{"compound": "VFe", "space_group": "Pm-3m", "method": "r2SCAN", "theoretical density [g/cm3]": 7.02, "decomposition energy (negative if stable) [meV per atom]": 54, "cohesive energy E_c [eV atom⁻¹]": 4.71, "total density of states (TDOS) at E_F [per eV per atom]": 0.80}
{"compound": "Ga2Se3", "space_group": "I41md", "method": "r2SCAN", "theoretical density [g/cm3]": 4.44, "decomposition energy (negative if stable) [meV per atom]": 11, "cohesive energy E_c [eV atom⁻¹]": 3.35, "experiment": "Ga2Se3 (phase not stated): cohesive energy = 3.37 eV per atom (heats of formation)"}
{"compound": "CdIn2Se2S2", "space_group": "F-43m", "method": "r2SCAN+rVV10", "theoretical density [g/cm3]": 5.43, "decomposition energy (negative if stable) [meV per atom]": 16, "cohesive energy E_c [eV atom⁻¹]": 3.33}
{"compound": "RuTe2", "space_group": "C2/m", "system": "spin polarization neglected", "method": "r2SCAN", "theoretical density [g/cm3]": 8.21, "cohesive energy E_c [eV atom⁻¹]": 3.90, "experiment": "RuTe2 (pyrite, Pa-3): density = 9.066 g/cm³"}
{"compound": "GdPb", "space_group": "P4/mmm", "method": "r2SCAN", "theoretical density [g/cm3]": 10.65, "decomposition energy (negative if stable) [meV per atom]": 16, "cohesive energy E_c [eV atom⁻¹]": 4.06}
{"compound": "Pd3Sn4", "space_group": "C2/m", "method": "PBEsol", "theoretical density [g/cm3]": 9.34, "decomposition energy (negative if stable) [meV per atom]": 4, "total density of states (TDOS) at E_F [per eV per atom]": 0.33}
{"compound": "Fe7Ni5", "space_group": "P4/mmm", "method": "r2SCAN", "theoretical density [g/cm3]": 8.38, "decomposition energy (negative if stable) [meV per atom]": 15, "cohesive energy E_c [eV atom⁻¹]": 4.74, "total density of states (TDOS) at E_F [per eV per atom]": 0.64}
{"compound": "Bi2Te3", "space_group": "C2/m", "method": "r2SCAN+rVV10", "theoretical density [g/cm3]": 7.67, "decomposition energy (negative if stable) [meV per atom]": 66, "cohesive energy E_c [eV atom⁻¹]": 2.72, "experiment": "Bi2Te3 (R-3m): cohesive energy = 2.34 eV per atom (heats of formation); Bi2Te3 (tetradymite structure, R-3m): density = 7.86 g/cm³ (from X-ray cell)"}
{"compound": "SrZn2Ge2", "space_group": "I4/mmm", "method": "r2SCAN", "theoretical density [g/cm3]": 5.96, "decomposition energy (negative if stable) [meV per atom]": -14, "cohesive energy E_c [eV atom⁻¹]": 2.92, "total density of states (TDOS) at E_F [per eV per atom]": 0.17}
{"compound": "BaCuGa", "space_group": "P213", "method": "rev-vdW-DF2", "theoretical density [g/cm3]": 5.85, "decomposition energy (negative if stable) [meV per atom]": -38, "total density of states (TDOS) at E_F [per eV per atom]": 0.25}
{"compound": "Mg2Co3O8", "space_group": "P-1", "method": "r2SCAN+U", "theoretical density [g/cm3]": 4.66, "decomposition energy (negative if stable) [meV per atom]": 90}
{"compound": "BeSiSb2", "space_group": "I-42d", "method": "r2SCAN+rVV10", "theoretical density [g/cm3]": 4.79, "decomposition energy (negative if stable) [meV per atom]": 39, "cohesive energy E_c [eV atom⁻¹]": 3.53}
{"compound": "TiV3Zn2C2", "space_group": "P3m1", "method": "r2SCAN", "theoretical density [g/cm3]": 6.00, "decomposition energy (negative if stable) [meV per atom]": 43, "total density of states (TDOS) at E_F [per eV per atom]": 0.66}
{"compound": "AlTe", "space_group": "R3m", "method": "r2SCAN+D4", "theoretical density [g/cm3]": 4.06, "decomposition energy (negative if stable) [meV per atom]": 3}
{"compound": "NbPt6Ga", "space_group": "P4/mmm", "method": "r2SCAN", "theoretical density [g/cm3]": 18.04, "decomposition energy (negative if stable) [meV per atom]": 4, "cohesive energy E_c [eV atom⁻¹]": 6.03, "total density of states (TDOS) at E_F [per eV per atom]": 0.22}
{"compound": "HfTaB2", "space_group": "Amm2", "method": "r2SCAN", "theoretical density [g/cm3]": 13.18, "decomposition energy (negative if stable) [meV per atom]": 10, "cohesive energy E_c [eV atom⁻¹]": 7.51, "total density of states (TDOS) at E_F [per eV per atom]": 0.30}
{"compound": "KBrO3", "space_group": "R3m", "method": "r2SCAN", "theoretical density [g/cm3]": 3.28, "decomposition energy (negative if stable) [meV per atom]": 145, "cohesive energy E_c [eV atom⁻¹]": 2.81, "experiment": "density = 3270 kg/m³, or 3.27 g/cm³ (291 K)"}
{"compound": "GaAlAsP", "space_group": "Cc", "method": "r2SCAN", "theoretical density [g/cm3]": 3.90, "decomposition energy (negative if stable) [meV per atom]": 19, "cohesive energy E_c [eV atom⁻¹]": 3.75}
{"compound": "CaNdB12", "space_group": "Fm-3m", "method": "r2SCAN", "theoretical density [g/cm3]": 3.71, "decomposition energy (negative if stable) [meV per atom]": -4, "total density of states (TDOS) at E_F [per eV per atom]": 0.06}
{"compound": "ScP3O9", "space_group": "Cc", "method": "r2SCAN", "theoretical density [g/cm3]": 2.72, "decomposition energy (negative if stable) [meV per atom]": -83, "cohesive energy E_c [eV atom⁻¹]": 5.74, "experiment": "ScP3O9 (I-43d): density = 2.48 g/cm³"}
{"compound": "LaTiO2N", "space_group": "I212121", "method": "r2SCAN", "theoretical density [g/cm3]": 6.29, "decomposition energy (negative if stable) [meV per atom]": -4, "cohesive energy E_c [eV atom⁻¹]": 6.81}
{"compound": "Ba2Sr6MnTi7O24", "space_group": "Cmm2", "method": "r2SCAN+U", "theoretical density [g/cm3]": 5.42, "decomposition energy (negative if stable) [meV per atom]": 14}
{"compound": "Gd2HfO5", "space_group": "Cmcm", "method": "r2SCAN", "theoretical density [g/cm3]": 7.42, "decomposition energy (negative if stable) [meV per atom]": 55, "cohesive energy E_c [eV atom⁻¹]": 7.30}
{"compound": "TiVO4", "space_group": "P2/c", "method": "r2SCAN+U", "theoretical density [g/cm3]": 4.49}